Q: What does r2SCAN+rVV10 give for the neutral point defect V_Mg in magnesium manganese nitride (Mg2MnN2) in Ibam, no. 72?
A: The change of the net moment by a vacancy is 2 μB.

Q: What does r2SCAN meta-GGA give for the neutral point defect V_N in ZnSi2N2 in Pbca, no. 61?
A: The change of the net moment by a vacancy is 0.00 μB.

Q: What does r2SCAN meta-GGA give for the neutral point defect V_W in WClF3 in Immm, no. 71?
A: The change of the net moment by a vacancy is 0.00 μB.

Task: estimate the r2SCAN meta-GGA result for a neutral O vacancy in Tl2Ni2O7 in Fd-3m.
Answer: change of the net moment by a vacancy 0.00 μB

Task: estimate the DFT (PBEsol) result for the neutral point defect V_N in sodium yttrium zirconium nitride (NaYZr2N4) in R-3m, no. 166.
Answer: change of the net moment by a vacancy 0.00 μB

Q: What does r2SCAN+rVV10 give for the neutral point defect V_S in 1T-ZrS2?
A: The change of the net moment by a vacancy is 0.00 μB.

Task: estimate the r2SCAN meta-GGA result for a neutral O vacancy in Li3B3Te2O12 in Ia-3d.
Answer: change of the net moment by a vacancy 0.00 μB

Task: estimate the r2SCAN+rVV10 result for a neutral Cu vacancy in CuHg2InSe4 in Cm.
Answer: change of the net moment by a vacancy 0.00 μB